formula & symmetry & theory & bulk modulus [GPa] \\
\hline
NiAgCu2 & P4/mmm & r2SCAN meta-GGA & 157 \\